amorphous 47.4ZrO₂·37HfO₂·15.6La₂O₃
functional: r²SCAN
remark: a learned potential made the glass
εs: 23.7

amorphous (SiO₂)₀.₈₇(ZrO₂)₀.₁₃
functional: r²SCAN
remark: a learned potential made the glass
εs: 4.67

amorphous 53.8Ta₂O₅·46.2HfO₂
functional: r²SCAN
remark: a learned potential made the glass
εs: 17.9

amorphous Si79B21 oxynitride with 29% N
functional: r²SCAN
remark: a learned potential made the glass
εs: 4.83

amorphous 50Al₂O₃·16.7Y₂O₃·25ZrO₂·8.3SiO₂
functional: r²SCAN
remark: a learned potential made the glass
εs: 12.1

amorphous Ge₁₉As₂₃Se₅₈
functional: r²SCAN
remark: a learned potential made the glass
εs: 9.93

amorphous Si₀.₅₆Ca₀.₄₄O₁.₁₇₄N₀.₂₅₈
functional: r²SCAN
remark: a learned potential made the glass
εs: 9.54

amorphous Si61Y39 oxynitride with 45% N
functional: r²SCAN
remark: a learned potential made the glass
εs: 11.8

amorphous 57.4SiO₂·36.2BaO·6.4P₂O₅
functional: r²SCAN
remark: a learned potential made the glass
εs: 8.53

amorphous Si₂₀B₂₉N₂₁H₃₀ (at.%, density 1.978 g/cm³)
functional: r²SCAN
remark: a learned potential made the glass
εs: 8.28

amorphous Al₀.₉₁Hf₀.₀₉O₀.₆₇₈N₀.₅₇₈
functional: r²SCAN
remark: a learned potential made the glass
εs: 9.98

amorphous 72.6HfO₂·24.2Lu₂O₃·3.2Al₂O₃
functional: r²SCAN
remark: a learned potential made the glass
εs: 16.9